Computed values

GGA-PBEsol gives substitutional Co on the Ni site in antiperovskite Fe3NNi (site fraction 1/8) a density of electronic states g(E) within roughly 0.4 eV on either side of the Fermi level of 1.115 states/eV per atom, a spin polarisation of the electronic states near the Fermi level of -39.93 %, a total spin magnetic moment of the cell of 58.57 Bohr magnetons and a max. atomic spin moment ms of 2.050 Bohr magnetons. rVV10 gives Se2SnTe2Ti (space group P2/m) a density of electronic states g(E) within roughly 0.4 eV on either side of the Fermi level of 0.562 states/eV per atom. r2SCAN+SOC predicts that Bi4Ti (space group C2/c) has a density of electronic states g(E) within roughly 0.4 eV on either side of the Fermi level of 0.681 states/eV per atom. r2SCAN+rVV10 gives a neutral Nb vacancy (site 2 of 2) in Nb2WMoSe8 (space group P3m1) (36-atom cell) a density of electronic states g(E) within roughly 0.4 eV on either side of the Fermi level of 0.354 states/eV per atom. r²SCAN predicts that substitutional Mo on the Fe site (8-fold site) in Fe4Ti3V (space group P4/mmm) (site fraction 1/16) (remark: doubtful) has a density of electronic states g(E) within roughly 0.4 eV on either side of the Fermi level of 0.664 states/eV per atom, a spin polarisation of the electronic states near the Fermi level of -10.31 %, a total spin magnetic moment of the cell of 8.905 Bohr magnetons and a max. atomic spin moment ms of 2.317 Bohr magnetons. GGA-PBEsol gives a neutral Ca-site vacancy in AlCaGa3 (space group I4mm) (supercell size: 25 atoms) a density of electronic states g(E) within roughly 0.4 eV on either side of the Fermi level of 0.290 states/eV per atom. r²SCAN predicts that Co substituting for Al in Fe3Al (space group Fm-3m) (1 in 8) has a density of electronic states g(E) within roughly 0.4 eV on either side of the Fermi level of 0.662 states/eV per atom, a spin polarisation of the electronic states near the Fermi level of -49.93 %, a total spin magnetic moment of the cell of 62.81 Bohr magnetons and a max. atomic spin moment ms of 2.813 Bohr magnetons. r2SCAN-L gives C5Nb3VW (space group R3m) a density of electronic states g(E) within roughly 0.4 eV on either side of the Fermi level of 0.473 states/eV per atom.